intermetallic Hf₃Zr₃PtNi (R3) by r²SCAN+rVV10 -> enthalpy of formation -0.3 eV per atom
CIN (R3m) by HSE06+D3 -> average volume per atom 28 A^3/atom
ZrTi₂NiSi₄ (zirconium titanium nickel silicide) (Pm) by DFT-LDA -> average volume per atom 15 A^3/atom
NaScAg2Cl6 (R3) by SevenNet-l3i5 (machine-learned potential) -> average volume per atom 25 A^3/atom
intermetallic Ta₇W₅ (Cmmm) by EAM (force field) -> average volume per atom 17 A^3/atom
CaNb₂S₆ (calcium niobium sulfide) (C2/m) by GGA-PBEsol -> directionally averaged hole effective mass (harmonic mean) 0.547 m0, Hill shear modulus 16.25 GPa, modulus of elasticity (Hill average) 43.24 GPa, isotropic Poisson ratio (VRH) 0.331, polycrystalline P-wave velocity 4.436 km/s
HfMoVTe₆ (hafnium molybdenum vanadium telluride) (P3m1) by PBEsol+DMFT -> largest paramagnetic-state d-shell local moment at long times 1.358 μ_B, maximum equal-time d-shell moment 2.268 μ_B, m*/m_band 1.833
NaYIn₂I₆ (sodium yttrium indium iodide) (R3) by SevenNet-l3i5 (machine-learned potential) (remark: without LO-TO splitting) -> highest Γ-point phonon frequency 134 cm⁻¹
C₇H₅I₂NO₂ (P-1) by r²SCAN+D3(BJ) -> enthalpy of formation -0.2 eV per atom
Bi₃O₄Br (P4/mmm) by GGA-PBEsol -> elastic stiffness coefficient c33 74.70 GPa, elastic stiffness coefficient c44 24.14 GPa, isotropic Poisson ratio (VRH) 0.279, polycrystalline P-wave velocity 3.558 km/s, transverse acoustic velocity vT in polycrystalline form 1.969 km/s, Debye characteristic temperature from elastic data 250.2 K
Ni5PtCu10 (Cmmm) by GGA-PBEsol -> average volume per atom 11 A^3/atom
intermetallic VRh (P4/mmm), uniaxial strain ε = +1% along [100] by r2SCAN meta-GGA -> calculated energy band gap 0.0 eV
InGa₂TeSe₂, 2D form, +3% in-plane uniaxial strain perpendicular to the shortest lattice vector, other dimensions fixed by r2SCAN meta-GGA -> mean nearest-neighbour distance 2.551 angstrom, thickness excluding van der Waals radii 5.244 angstrom, shortest Te–neighbor distance in the first coordination shell 2.646 angstrom, maximum distance from Te to its first-shell neighbors 2.812 angstrom
HfSnS₄ (hafnium tin sulfide) (P-4m2) by HSE06 hybrid DFT -> calculated smallest valence-to-conduction band gap at the same k-point 2.024 eV
WSSe (Pm), +2.25% uniaxial strain along [001] by rev-vdW-DF2 -> directionally averaged hole effective mass (harmonic mean) 0.871 m0, strain energy Es 1.096 meV/atom, axial stress under uniaxial loading (tensile positive) 0.896 GPa
Ba₂UMgS₆ (barium uranium magnesium sulfide) (Fm-3m) by GGA-PBEsol -> mass per unit volume 4.896 g/cm^3, mean nearest-neighbour distance 2.693 angstrom, lattice constant a 9.965 angstrom, mean distance d_avg of the 6 nearest atoms from the Mg site 2.483 angstrom
double perovskite NaLa₂TaO₆ by mTASK (remark: doubtful) -> directionally averaged hole effective mass (harmonic mean) 3.192 m0
Sr₂FeO₃H (Immm) by HSE12s -> largest atomic spin magnetic moment 4.100 μ_B
Zr₃TiC₂In₂ (P3m1) by PET-MAD-S 1.6 (machine-learned potential) -> Hill shear modulus 76.40 GPa, modulus of elasticity (Hill average) 183.7 GPa, elastic stiffness coefficient c11 225.2 GPa, elastic stiffness coefficient c12 53.34 GPa, elastic stiffness coefficient c13 46.43 GPa, elastic stiffness coefficient c33 186.3 GPa
intermetallic Pt₅Au (P4/mmm) by GGA-PBEsol -> density of states N(E) averaged over approximately EF ± 0.2 eV 1.468 states/eV per atom, Hill shear modulus 58.25 GPa, modulus of elasticity (Hill average) 162.7 GPa, elastic stiffness coefficient c11 363.6 GPa, elastic stiffness coefficient c12 203.3 GPa, elastic stiffness coefficient c13 230.6 GPa
Pu₄As₃P (Pm-3m), (001) plane strained biaxially by +0.5% by GGA-PBEsol -> density of states N(E) averaged over approximately EF ± 0.2 eV 3.579 states/eV per atom, degree of spin polarisation around EF 97.65 %, largest atomic spin magnetic moment 4.636 μ_B, strain energy Es 1.007 meV/atom, half-trace of the in-plane stress tensor (compression negative) 1.197 GPa
Pb₂NbTaO₆ (lead niobium tantalum oxide) (P4/mmm) by PBEsol+DMFT -> largest paramagnetic-state d-shell local moment at long times 0.252 μ_B, maximum equal-time d-shell moment 1.522 μ_B, m*/m_band 1.163
Pb₂Te₅ (lead telluride) (C2/m), using the Sn₂Te₅ cell parameters by HSE06 hybrid DFT -> calculated smallest valence-to-conduction band gap at the same k-point 1.028 eV
intermetallic Zr₂IrCo (R-3m) by GGA-PBEsol -> enthalpy of formation -0.6 eV per atom